Within DFT-LDA, Hf2CaBaO6 (Pm) is found to have an electron effective mass of 0.54 m_e.